First-principles data

ZnSiAsP in I2₁2₁2₁, No. 24; DFT-HSE06; calculated band gap: 1.81 eV
kravtsovite (Ag₂PdS); DFT-HSE06; calculated band gap: 0.00 eV
MgRb₂GeTe₄ in I4̄2m, No. 121; DD-r2SCANH with spin-orbit coupling; calculated band gap: 1.68 eV
Mg3ZnSe4 in P-43m; DFT-HSE06; calculated band gap: 3.17 eV
Ba4Hf3O10 in I4/mmm; HSE06 with spin-orbit coupling; calculated band gap: 5.16 eV
RbSbBrF3 in P-1; DFT-HSE06; calculated band gap: 4.76 eV
Al₄CdAs₄S in Imm2, No. 44; DFT-HSE06; calculated band gap: 2.36 eV
ZnCu₂O₄ in I4₁/amd, No. 141; DFT-HSE06; calculated band gap: 2.27 eV